DFT results

* Cs2AuCl [Cmcm]: r2SCAN+rVV10 shifted to the HSE06 gap n_∞ 2.22, optical permittivity ε_opt 4.93, refractive index at a wavelength of 589 nm 2.32, double refraction at long wavelengths 0.449, double refraction for 589 nm light 0.364, energy at which direct absorption first reaches 1 per micrometre 1.54 eV
* Cr₂Fe₃P₆TeO₂₄ [R3, no. 146]: HSE06 calculated smallest direct gap 2.63 eV, calculated E_g (with SOC) 1.43 eV
* CuCa₂GeSi₂ [Fmmm, no. 69]: r2SCAN L* value 72, colour parameter a* -1, b* (CIELAB color) -4, C*_ab 4
* GaCdDy [P-62m, no. 189]: r2SCAN bare intraband plasma frequency ħω_p 1.72 eV, minimum unscreened plasma energy over polarizations 1.24 eV, lowest plasmon frequency 12.37 eV, α_s (opaque sample) 43 %, visible light transmittance of a 10 nm film 18 %, width of the photon-energy range with hyperbolic dispersion 0.00 eV
* Ga₇Au₄Mg₃ [C2/m, no. 12]: r2SCAN per-atom electron population of the occupied Au(5d) states 9.6, mean energy of the filled gold 5d states measured from the Fermi level -5.58 eV, per-atom electron population of the occupied Ga(4s) states 1.3, mean energy of the filled gallium 4s states measured from the Fermi level -6.46 eV, per-atom electron population of the occupied Ga(4p) states 2.4, mean energy of the filled gallium 4p states measured from the Fermi level -4.03 eV
* Pt₂CeBaAs₂ [P-3m1, no. 164]: r2SCAN avg. Bader vol. (Ba) 26.2 Å3, avg. Bader vol. (Ce) 19.6 Å3, avg. Bader vol. (Pt) 25.5 Å3, avg. Bader vol. (As) 23.1 Å3
* CaBr4 [P-1]: r2SCAN+rVV10 VB1–VB2 splitting 0.17 eV
* Al₂AgZr [P4/mmm, no. 123]: r2SCAN Fermi-level density of states 0.34 per eV per atom
* filled skutterudite Fe₄LaP₁₂: r2SCAN zz component of the La electric-field-gradient tensor in its principal axis system 0.00 ×10²¹ V/m², zz component of the Fe electric-field-gradient tensor in its principal axis system 2.13 ×10²¹ V/m², iron electric field gradient (EFG) asymmetry parameter 0.00, zz component of the P electric-field-gradient tensor in its principal axis system -5.63 ×10²¹ V/m², phosphorus electric field gradient (EFG) asymmetry parameter 0.66
* Bi₄Au₂Ba₃ [C2/m, no. 12]: r2SCAN+rVV10 real dielectric function ε_1(633 nm) 7.1, imaginary part of the dielectric function at 633 nm 17
* Sc₄SeS₅ [C2/m, no. 12]: r2SCAN VB1–VB2 splitting 0.00 eV
* orthorhombic zinc silicon nitride [Pna2₁, no. 33]: r2SCAN VB1–VB2 splitting 0.00 eV
* C12H10FN3O [P21]: r2SCAN+rVV10 energy above the convex hull 362 meV/atom, E_coh 5.02 eV atom⁻¹, ρ_calc 1.50 g/cm^3
* TaTiAlO₆ [P-31c, no. 163]: r2SCAN zz component of the Al electric-field-gradient tensor in its principal axis system 0.176 ×10²¹ V/m², aluminum electric field gradient (EFG) asymmetry parameter 0.00, size of the Al NMR quadrupolar coupling C_Q 0.623 MHz, highest zero-field quadrupole resonance frequency of the Al nuclei 0.187 MHz, zz component of the Ti electric-field-gradient tensor in its principal axis system 1.81 ×10²¹ V/m², titanium electric field gradient (EFG) asymmetry parameter 0.00
* LiGaSnO4 [Imma]: r2SCAN density of states effective mass for electrons 0.35 m₀, effective density of states for electrons at room temperature 5.1e+18 cm⁻³, spacing of the two lowest CBs 2.78 eV, effective mass of holes 1.9 m₀, effective hole mass for density of states calculations 7.5 m₀, valence band effective density of states N_v at room temperature 5.1e+20 cm⁻³
* K6AlTe4Cl [P63mc]: r2SCAN+rVV10 E_form -1.38 eV atom⁻¹
* CrTi₂Ge₂ [P4/mbm, no. 127]: r2SCAN absorption cross section per unit volume of a small sphere in water from 400 to 700 nm 13 μm²/μm³, absorption cross section per unit volume of a small sphere in water from 700 to 1350 nm 5.0 μm²/μm³
* SnCdLaH [P4/nmm, no. 129]: r2SCAN spectral reflectance R(λ) at 450 nm 55 %, spectral reflectance R(λ) at 550 nm 56 %, spectral reflectance R(λ) at 633 nm 53 %, spectral reflectance R(λ) at 650 nm 52 %
* VPbTlO₅ [C2/c, no. 15]: r2SCAN calculated E_gap 2.23 eV
* CuAg₂LiCl₆ [P1, no. 1]: r2SCAN+U energy above the convex hull 42 meV/atom, ρ_calc 3.78 g/cm^3
* Y3IrIn3Si2 [P-62m]: r2SCAN bare intraband plasma frequency ħω_p 2.89 eV, minimum unscreened plasma energy over polarizations 2.74 eV, lowest plasmon frequency 13.99 eV, α_s (opaque sample) 52 %, visible light transmittance of a 10 nm film 22 %, width of the photon-energy range with hyperbolic dispersion 0.00 eV
* Mg2Pt [I4/mcm]: r2SCAN N(E_F) including spin-orbit coupling 0.24 per eV per atom, cohesive energy per atom with spin-orbit coupling (SOC) 3.57 eV atom⁻¹
* Ag₄S₂F₃ [C2/c, no. 15]: r2SCAN plasma energy ħω_p 1.75 eV, v_F,rms 2.83 ×10⁵ m/s, ρ·λ 47.7 ×10⁻¹⁶ Ω m², minimum plasma energy ħω_p 0.48 eV, ħω_p (max) 2.18 eV, resistivity–mean free path product along the best axis 32.0 ×10⁻¹⁶ Ω m²
* half-Heusler AuLiSb: r2SCAN bare intraband plasma frequency ħω_p 6.15 eV, lowest plasmon frequency 2.36 eV, transparency window width above the plasmon energy 0.00 eV, −Re(ε)/Im(ε) at a wavelength of 633 nm 2.5, α_s (opaque sample) 34 %, visible light transmittance of a 10 nm film 83 %
* C26H22CuN4O10 [P-1]: r2SCAN+rVV10 shifted to the HSE06 gap energy at which direct absorption first reaches 1 per micrometre 4.52 eV, calculated optical absorption onset relative to E_g 1.32 eV, energy at which direct absorption first reaches 10 per micrometre 5.07 eV, α_direct at λ = 589 nm 0.00 per μm, limiting efficiency of a 0.5-micrometre-thick solar cell based on the direct absorption spectrum 0.6 %
* Sr2Cu3P4 [Ibam]: r2SCAN real dielectric function ε_1(633 nm) 11, imaginary part of the dielectric function at 633 nm 8.5
* CaRuSi3 [I4mm]: r2SCAN shear elastic modulus 29.0 GPa, Young's modulus 79.9 GPa, Poisson's ratio 0.38, ρ_calc 4.36 g/cm^3, bulk modulus B 109 GPa, universal anisotropy 5.1
* cesium arsenic bromide [P-3m1, no. 164]: r2SCAN+rVV10 band center ε_4p − E_VBM of occupied Br states -1.85 eV
* Mn3Sn2S2 [R-3m]: r2SCAN logarithmic derivative of the magnetic moment with respect to volume 0.77, bulk modulus B 41.9 GPa
* Al₂AuCu₈ [C2/m, no. 12]: r2SCAN avg. Bader vol. (Cu) 13.0 Å3, avg. Bader vol. (Au) 18.2 Å3, avg. Bader vol. (Al) 7.8 Å3
* Hf₃La₄O₁₂ [P-1, no. 2]: r2SCAN shifted to the HSE06 gap n_∞ 2.01, optical permittivity ε_opt 4.04, refractive index at a wavelength of 589 nm 2.04, double refraction at long wavelengths 0.034, double refraction for 589 nm light 0.036, constringence 43
* K2P [R-3m]: r2SCAN+rVV10 energy above the convex hull 30 meV/atom, E_coh 2.21 eV atom⁻¹, ρ_calc 1.99 g/cm^3